Computed values

| Compound | Case | Functional | Remark | Result |
|---|---|---|---|---|
| 2×1 reconstruction of the clean Si(001) surface | reaction GeH2(g) → GeH2* (addition to dangling bonds; the Ge atom bridges the two sites) at neighbouring atoms of two dimers in one row (bare Si and bare Si), surface cell area 2.36 nm² | r2SCAN+rVV10 | - | zero-point vibrational energy (ZPVE) correction to the barrier height, measured from the adsorbed state -0.04 eV; difference in zero-point energy between the transition state and the separated reactants 0.11 eV |
| α-cristobalite SiO2(101) with 4.9 single silanols per nm² | reaction O-Hf(OiPr)3* + H2O → O-Hf(OH)(OiPr)2* + iPrOH (co-reactant's ligand exchange; following O-H* + Hf(OiPr)4 → O-Hf(OiPr)3* + iPrOH; the grafted Hf is bonded to one O and one OH of the surface), 1.63 nm² cell | r2SCAN+rVV10 | the reference surface relaxed to a lower form | zero-point vibrational energy (ZPVE) correction to the barrier height, measured from the adsorbed state -0.11 eV; difference in zero-point energy between the transition state and the separated reactants 0.00 eV; ΔE_ZPE of adsorption, prior to reaction 0.11 eV; ZPE(separated products) − ZPE(separated reactants) 0.06 eV |